Relaxed structures from a DFT study of the reaction HF* → F* + H* on Al-terminated Al3Ta(110) precovered with 17.2 F per nm²

They can include metastable forms and reference structures, such as a clean host or a free molecule. Learned potentials proposed many of the starting structures, and made any amorphous part.

A slab (Al66F24Ta18), relaxed in rev-vdW-DF2 with the first 48 atoms held:
108
Lattice="10.8783 0 0 -2.7196 12.8247 0 0 0 25" pbc="T T F"
Al 1.36 2.138 6
Al 4.079 2.138 6
Al 6.799 2.138 6
Al 9.518 2.138 6
Al -1.36 6.412 6
Al 1.36 6.412 6
Al 4.079 6.412 6
Al 6.799 6.412 6
Al -1.36 10.687 6
Al 1.36 10.687 6
Al 4.079 10.687 6
Al 6.799 10.687 6
Al 0 0 7.36
Ta 2.72 0 7.36
Al 5.439 0 7.36
Ta 8.159 0 7.36
Ta 0 4.275 7.36
Al 2.72 4.275 7.36
Ta 5.439 4.275 7.36
Al 8.159 4.275 7.36
Al 0 8.55 7.36
Ta 2.72 8.55 7.36
Al 5.439 8.55 7.36
Ta 8.159 8.55 7.36
Al 1.36 2.138 8.72
Al 4.079 2.138 8.72
Al 6.799 2.138 8.72
Al 9.518 2.138 8.72
Al -1.36 6.412 8.72
Al 1.36 6.412 8.72
Al 4.079 6.412 8.72
Al 6.799 6.412 8.72
Al -1.36 10.687 8.72
Al 1.36 10.687 8.72
Al 4.079 10.687 8.72
Al 6.799 10.687 8.72
Ta 0 0 10.079
Al 2.72 0 10.079
Ta 5.439 0 10.079
Al 8.159 0 10.079
Al 0 4.275 10.079
Ta 2.72 4.275 10.079
Al 5.439 4.275 10.079
Ta 8.159 4.275 10.079
Ta 0 8.55 10.079
Al 2.72 8.55 10.079
Ta 5.439 8.55 10.079
Al 8.159 8.55 10.079
Al 1.297 2.086 11.243
Al 9.39 2.145 11.342
Al 4.152 2.148 11.382
Al 4.092 10.691 11.4
Al 1.365 10.774 11.441
Al 6.775 6.441 11.498
Al 4.077 6.464 11.494
Al 6.805 2.193 11.63
Al 9.501 6.318 11.607
Al -1.335 10.703 11.579
Al 6.845 10.714 11.608
Al 1.392 6.309 11.701
Ta 8.188 8.554 12.618
Ta 2.739 0.194 12.694
Ta 0.004 3.969 12.724
Ta 5.387 4.327 12.686
Ta 2.801 8.635 12.704
Ta 5.428 12.796 12.652
Al 10.693 0.621 12.932
Al 8.009 4.432 12.932
Al 5.495 0.296 13.041
Al 5.514 8.504 12.968
Al 2.578 3.282 13.074
Al -0.092 8.319 13.061
F 1.061 9.583 13.932
Al 4.01 10.794 14.047
F 1.014 0.043 14.139
F 3.496 4.604 14.089
F 8.914 3.476 14.199
Al 3.214 6.473 14.329
F 0.217 7.426 14.696
Al 0.945 11.394 14.684
F 2.847 8.154 14.817
Al -1.991 9.927 14.762
F 5.414 1.1 14.85
Al 8.558 1.479 14.862
Al 0.234 5.588 14.905
Al 6.064 5.679 14.901
Al 6.308 11.668 14.895
Al 8.515 7.348 14.95
Al 5.822 2.976 15.071
Al 3.388 1.305 15.177
Al 0.59 2.898 15.162
F 2.595 10.978 15.285
F 1.951 5.918 15.48
F 4.543 6.422 15.541
F 5.142 10.41 15.493
F -0.502 10.666 15.493
F 9.476 5.993 15.688
F 7.79 11.043 15.675
F 10.072 1.983 15.798
F 7.324 2.318 15.864
F 7.087 6.755 15.886
F 1.825 1.91 16.009
F 4.231 2.685 16.02
F 8.907 8.661 16.148
F 8.644 0.052 16.161
F 6.07 4.425 16.218
F 0.842 12.665 16.176
F 0.357 4.257 16.304
